{"compound": "Cr3Si-type GeV3", "system": "uniaxial [110] strain of -1.5%", "method": "PET-MAD-S 1.6 (machine-learned potential)", "energy relative to the unstrained cell [meV/atom]": 1.748, "uniaxial stress, positive in tension [GPa]": -2.752}
{"compound": "NbSe2Cl2", "system": "sheet, -2% uniaxial strain in its plane, at right angles to a shortest lattice vector", "method": "PET-MAD-S 1.6 (machine-learned potential)", "energy relative to the unstrained cell [meV/atom]": 2.400, "uniaxial stress, positive in tension [N/m]": -1.062}
{"compound": "CuAu-ordered copper indium disulfide", "system": "+0.8% (001) biaxial strain", "method": "DFT (LDA)", "energy relative to the unstrained cell [meV/atom]": 0.650, "mean in-plane stress, positive in tension [GPa]": 0.663}
{"compound": "Co4Cu3", "space_group": "I4/mmm, tetragonal", "system": "uniaxial [100] strain of -2%", "method": "MEAM (force field)", "energy relative to the unstrained cell [meV/atom]": 3.059, "uniaxial stress, positive in tension [GPa]": -4.365}
{"compound": "WZr8", "space_group": "I4/mmm, tetragonal", "system": "+0.5% (001) biaxial strain", "method": "PET-MAD-S 1.6 (machine-learned potential)", "energy relative to the unstrained cell [meV/atom]": 0.249, "mean in-plane stress, positive in tension [GPa]": 0.373}
{"compound": "Cd2Pb3Sn3S8", "space_group": "Pmm2", "system": "+1.5% uniaxial strain along [100]", "method": "SOGGA", "energy relative to the unstrained cell [meV/atom]": 0.986, "uniaxial stress, positive in tension [GPa]": 0.965}
{"compound": "PbCd2ZnSe4", "space_group": "Cm", "system": "+1.6% biaxial strain in the (010) plane, other dimensions held", "method": "DFT-PBEsol", "energy relative to the unstrained cell [meV/atom]": 3.919, "mean in-plane stress, positive in tension [GPa]": 1.498}
{"compound": "Hg5Se5TeZn", "space_group": "P3, trigonal", "system": "+1% (0001) biaxial strain", "method": "Stillinger-Weber (force field)", "energy relative to the unstrained cell [meV/atom]": 1.559, "mean in-plane stress, positive in tension [GPa]": 0.882}
{"compound": "AlTi5", "space_group": "Cmmm, orthorhombic", "system": "+0.8% (001) biaxial strain", "method": "EAM (force field)", "energy relative to the unstrained cell [meV/atom]": 0.903, "mean in-plane stress, positive in tension [GPa]": 1.025}
{"compound": "AlGa3N4", "space_group": "P3m1, trigonal", "system": "uniaxially strained by +1.6% along [0001], zero transverse strain", "method": "GFN1-xTB (tight binding)", "energy relative to the unstrained cell [meV/atom]": 1.984, "uniaxial stress, positive in tension [GPa]": 2.998}
{"compound": "PbO2", "space_group": "Pnma", "system": "+0.75% biaxial strain in the (010) plane", "method": "DFT-PBEsol", "energy relative to the unstrained cell [meV/atom]": 0.618, "mean in-plane stress, positive in tension [GPa]": 1.312}
{"compound": "Al5As6Ga", "space_group": "Pmm2, orthorhombic", "system": "+2.4% (001) biaxial strain", "method": "DFT (LDA)", "energy relative to the unstrained cell [meV/atom]": 8.604, "mean in-plane stress, positive in tension [GPa]": 2.513}